Calculations on GdPt2In in P6_3/mmc, hexagonal with r²SCAN (remark: metallic, and in good metals electrons carry most of the heat) yield a ratio of bulk to shear moduli (K/G) of 3.15, a vl of 3.73 km/s, a S-wave velocity VS of 1.76 km/s, a mean sound velocity vm of 1.98 km/s, a ΘD of 216 K and a minimum lattice thermal conductivity κ_min of 0.54 W m⁻¹ K⁻¹.
Calculations on Ag2SiF6 in C2/m with r²SCAN yield a ratio of bulk to shear moduli (K/G) of 4.44, a vl of 2.57 km/s, a S-wave velocity VS of 1.07 km/s, a mean sound velocity vm of 1.21 km/s, a ΘD of 153 K and a minimum lattice thermal conductivity κ_min of 0.47 W m⁻¹ K⁻¹.
Calculations on 3R-Ta2CS2 in R-3m with r²SCAN+rVV10 (remark: metallic, and in good metals electrons carry most of the heat) yield a ratio of bulk to shear moduli (K/G) of 1.59, a vl of 3.94 km/s, a S-wave velocity VS of 2.30 km/s, a mean sound velocity vm of 2.55 km/s, a ΘD of 302 K and a minimum lattice thermal conductivity κ_min of 0.75 W m⁻¹ K⁻¹.
With r²SCAN+U, we obtain for Sr3FeMoO7 in I4mm, tetragonal a ratio of bulk to shear moduli (K/G) of 1.96, a vl of 6.34 km/s, a S-wave velocity VS of 3.49 km/s, a mean sound velocity vm of 3.89 km/s, a ΘD of 487 K and a minimum lattice thermal conductivity κ_min of 1.3 W m⁻¹ K⁻¹.